Calculated properties

Task: estimate the r2SCAN on HSE06 geometries result for the Zn<sub>Al</sub>–V<sub>Al</sub> pair in aluminum nitride (charge -1, spin 3/2, about Cs symmetry, nucleus: Al with 4 N at 1.84 to 1.89 Å, 1.84 Å from the atom with the most spin, mean of 2 alike) (remark: the isotropic part lacks core polarization).
Answer: ²⁷Al Fermi contact coupling A<sub>iso</sub> -9.53 MHz and ²⁷Al anisotropic hyperfine constant b (A∥ = a + 2b) 0.42 MHz